compound & space group & system & theory & calculated minimum direct energy gap [eV] \\
\hline
LiInO2 & R-3m, No. 166 & - & HSE06@PBE & 4.004 \\
delafossite YCuO2 & R-3m, No. 166 & +1% strain applied along the [0001] axis & PBE0 & 4.994 \\